{"formula": "orthorhombic RuFe₂", "sg": "Fmmm", "case": "(001)-oriented surface, film 18.7 angstroms in thickness", "xc": "DFT (PBE)", "average nearest-neighbor distance [angstrom]": 2.491, "separation of the film's two opposite outermost atomic planes [angstrom]": 16.63, "shortest interatomic contact [angstrom]": 2.433}
{"formula": "monoclinic ordered PtS₀.₂₅Se₁.₇₅", "sg": "Pm", "case": "free-standing 2D crystal, 1-layer", "xc": "r²SCAN+D3(BJ)", "average nearest-neighbor distance [angstrom]": 2.469, "out-of-plane distance between the outermost atoms [angstrom]": 2.688, "length of lattice vector a [angstrom]": 6.349, "b [angstrom]": 7.331}
{"formula": "ordered Cd₀.₅Zn₀.₅S", "case": "slab model of the (112̄0) surface, ≈8-Å-thick layer with the outermost S substituted by Se, indices in the ordered crystal's lattice basis", "xc": "DFT (PBEsol)", "average nearest-neighbor distance [angstrom]": 2.348, "out-of-plane distance between the outermost atoms [angstrom]": 6.913, "shortest interatomic distance between a substituted site and the remainder of the film [angstrom]": 2.371}
{"formula": "WGeSi", "case": "slab model of the (110) surface, ≈12 Å thick, Ge → Pt substitution at the outermost Ge sites", "xc": "DFT (PBE)", "average nearest-neighbor distance [angstrom]": 2.611, "out-of-plane distance between the outermost atoms [angstrom]": 9.719, "shortest interatomic distance between a substituted site and the remainder of the film [angstrom]": 2.674}
{"formula": "rhombohedral PbCdTe₂", "sg": "R3m", "case": "free-standing 2D crystal, 1-layer", "xc": "r²SCAN+D3(BJ)", "average nearest-neighbor distance [angstrom]": 2.881, "out-of-plane distance between the outermost atoms [angstrom]": 5.363, "length of lattice vector a [angstrom]": 4.544}
{"formula": "rhombohedral gallium(II) sulfide", "sg": "R3̄m", "case": "free-standing 2D crystal, 2 layers thick", "xc": "PBE+D3(BJ)", "average nearest-neighbor distance [angstrom]": 2.346, "out-of-plane distance between the outermost atoms [angstrom]": 12.32, "mean interlayer d-spacing [angstrom]": 7.699}
{"formula": "CoNiSi4", "sg": "R-3m", "case": "(11-20) surface, 3.8 Å film", "xc": "DFT (PBEsol)", "average nearest-neighbor distance [angstrom]": 2.285, "separation of the film's two opposite outermost atomic planes [angstrom]": 2.063, "shortest interatomic contact [angstrom]": 2.271}
{"formula": "orthorhombic PdSeS", "sg": "Pca2₁", "case": "(010)-oriented surface, film 5.7 angstroms in thickness", "xc": "DFT (PBEsol)", "average nearest-neighbor distance [angstrom]": 2.241, "separation of the film's two opposite outermost atomic planes [angstrom]": 3.965, "shortest interatomic contact [angstrom]": 2.192}